Computed values

| crystal | symmetry | method | remark | atomic volume [A^3/atom] |
|---|---|---|---|---|
| MgMnO3 | Cmcm, #63 | PBEsol | not the ground state | 14 |
| TlGeS3 | P-31m, #162 | vdW-DF3-opt2 | - | 23 |